Computed values

We ran r2SCAN on amorphous Si42N31H27 at 2.491 g/cm³ (remark: a learned potential made the glass) and found that its ε(0) is 9.011. We ran r2SCAN+rVV10 on a-ZrO2-HfO2 (molar ratio 53:47) (remark: a learned potential made the glass; this method failed its lab check; its conductivities tend to be low) and found that its kAF (T = 100 K) is 0.436 W m-1 K-1, its kAF (T = 150 K) is 0.620 W m-1 K-1, its kAF (T = 200 K) is 0.757 W m-1 K-1, its kAF (T = 250 K) is 0.855 W m-1 K-1, its kAF (T = 400 K) is 1.01 W m-1 K-1 and its kAF (T = 500 K) is 1.06 W m-1 K-1. When a-In20Ge6Sb21Se53 (at.%) is calculated with r2SCAN+rVV10 (remark: a learned potential made the glass; this method failed its lab check; its conductivities tend to be low), the kAF (T = 100 K) is 0.181 W m-1 K-1, the kAF (T = 150 K) is 0.195 W m-1 K-1, the kAF (T = 200 K) is 0.201 W m-1 K-1, the kAF (T = 250 K) is 0.204 W m-1 K-1, the kAF (T = 400 K) is 0.207 W m-1 K-1 and the kAF (T = 500 K) is 0.208 W m-1 K-1. We ran r2SCAN on Zr63Ta37 metallic glass (at.%) (remark: a learned potential made the glass) and found that its ρ is 9.637 g/cc, its average atomic coordination is 12.453, its bond length (mean) is 3.127 Å and its energy of formation from the elements is 0.178 eV/atom. When amorphous Sb33S67 is calculated with r2SCAN+rVV10 (remark: a learned potential made the glass), the Born effective charge averaged over S atoms is -1.63 e and the Born effective charge averaged over Sb atoms is 3.31 e. When amorphous Al56Si34Y10 oxide is calculated with r2SCAN+rVV10 (remark: a learned potential made the glass; this method failed its lab check; its conductivities tend to be low), the kAF (T = 100 K) is 0.463 W m-1 K-1, the kAF (T = 150 K) is 0.683 W m-1 K-1, the kAF (T = 200 K) is 0.844 W m-1 K-1, the kAF (T = 250 K) is 0.961 W m-1 K-1, the kAF (T = 400 K) is 1.16 W m-1 K-1 and the kAF (T = 500 K) is 1.23 W m-1 K-1. When a-(ZrO2)0.64(PbO)0.36 is calculated with r2SCAN with HSE06's shift (remark: a learned potential made the glass), the real part of the refractive index at 633 nm is 2.262. We ran HSE06 on O-site Cl (Cl_{O}) in a-O60La40 (site-averaged) (remark: this method failed its lab check; a learned potential made the glass; the carrier often lies away from the defect) and found that its (+1/0) CTL above the VBM is 4.14 eV, its (+1/0) CTL below the CBM is 0.64 eV, its (0/−1) CTL above the VBM is 4.39 eV and its (0/−1) CTL below the CBM is 0.38 eV.